First-principles data

Formula, Space group, System, Functional, Remark, Result
H2* on Al-terminated D0₂₃ (tI16) ZrAl3(110), -, -, rev-vdW-DF2, this method missed its lab check, adsorbate binding energy (negative = attractive) -0.06 eV
(2×1) Si0.5Ge0.5(100) with one chlorine atom chemisorbed on each atom of the surface dimers, -, "etch step (*Ge)2SiCl2 → the surface without it + SiCl2(g) (SiCl2 leaving; once the site has reacted with 1 HCl), at the Si that starts bonded to Cl at 2.05, Cl at 2.07, Ge at 2.40 and Ge at 2.41 Å, whose 2.41 Å bond breaks, whose 2.40 Å bond breaks, 1.22 nm² cell", rev-vdW-DF2//r2SCAN+rVV10, r2SCAN+rVV10 missed its lab check on barriers; includes the strain of a crowded layer; one random arrangement of the alloy; the saddle may be that of another motion, "energy barrier 1.25 eV; reverse barrier from the adsorbed products 0.09 eV; max(E_later − E_earlier) over all pairs of states on the reaction pathway, desorption included 1.92 eV"
monoclinic ZrO2, P21/c, "F on O's site next to Hf on Zr's site, charge 0, spin 1/2, on the O site with 3 Zr at a mean 2.09 Å, about C1 symmetry, nucleus: O with 4 Zr at 2.14 to 2.28 Å, 2.21 Å from the atom with the most spin", HSE06, -, a_iso(¹⁷O) 1.38 MHz; ¹⁷O dipolar hyperfine coupling T (A∥ = a_iso + 2T) -6.10 MHz; nuclear quadrupole coupling constant of ¹⁷O -0.46 MHz; asymmetry parameter η 0.68; N↑ − N↓ in the atom's Voronoi cell 0.070 electrons; l = 1 component of the spin population in the atom's PAW sphere 0.014 electrons
hexagonal gallium nitride, -, "Zn–Cd defect pair (Zn(Ga)–Cd(Ga)), q = -1, S = 1/2, approximately C1 symmetry", HSE06, -, summed spin population Σρ(Cd) 0.04 electrons; summed spin population Σρ(Ga) -0.01 electrons; summed spin population Σρ(N) 0.95 electrons; summed spin population Σρ(Zn) 0.02 electrons
Si–N bond cleavage by aqueous OH⁻ in the silicon nitride cluster model Si(OH)3-NHSiH3, -, "no additional explicit waters, 1 M etchant, associative pathway", PBE0-D3(BJ)/SMD//B3LYP-D4, this method missed its lab check; with so few waters the barrier may be far off; ωB97M-V's Si-N barriers are far below those from measured etch rates, "ΔG‡ at 25 °C (maximum rise in G from the reactants or any prior minimum) 71.5 kJ mol⁻¹; log10 k (Eyring, per bond, k in s⁻¹, 25 °C, 1 M etchant) 0.3"
elementary step C2H6* + * → C2H5* + H* on Rh(100), -, -, optB88-vdW//rev-vdW-DF2, not checked against measurements, ΔE of reaction with adsorbates at infinite separation 0.02 eV
gaseous FeI2(CO)3, -, name: tricarbonyldiiodoiron, G0W0@ωB97X-D3(BJ)//ωB97X-D3(BJ), not checked against measurements; a ground state's spin is unsure, "binding energy of occupied level 19 counted down from the HOMO, degenerate levels counted once 16.3 eV; binding energy of occupied level 20 counted down from the HOMO, degenerate levels counted once 17.1 eV; binding energy of occupied level 21 counted down from the HOMO, degenerate levels counted once 17.5 eV; binding energy of occupied level 22 counted down from the HOMO, degenerate levels counted once 17.9 eV; binding energy of occupied level 23 counted down from the HOMO, degenerate levels counted once 20.0 eV; binding energy of occupied level 24 counted down from the HOMO, degenerate levels counted once 20.5 eV"
ferroelectric orthorhombic hafnium oxide, -, "Sc substituting for Hf, charge 0, spin 1/2, about C1 symmetry, nucleus: Sc with 7 O at 2.11 to 2.31 Å, part of the defect, 2.16 Å from the atom with the most spin", PBEsol on HSE06 geometries, "not checked against measurements; a lower, rearranged state exists; the electron may be partly the host's own", scandium-45 quadrupole coupling constant (QCC) 7.77 MHz